First-principles data

Calculations on a Zn atom (in C2H5O3Zn; bonded to C, and to 2 O of the surface) of the adsorbed product of the step O-ZnEt* + O3 → O-Zn(CH2CH2-OOOH)* (earlier: ZnEt2 binds at O-H and loses Et as C2H6) on (0001) face of wurtzite-structure ZnO after hydroxylation, carrying 5.6 OH bridges per nm² (θ = 0.92 nm⁻²) with HSE06 ΔSCF on r²SCAN+rVV10 geometries (remark: its lab check passed, but had no case like this; the slab has an unscreened polarization field; the slab's own field lowers the top's lines by roughly 0.2 eV against the substrate's; its calibration, in a metal, may not carry over; the product may have lower forms) yield a Zn 2p3/2 core-electron binding energy (CEBE) from the adsorbate-free substrate's vacuum level on a scale anchored to one measured line of 1024.92 eV.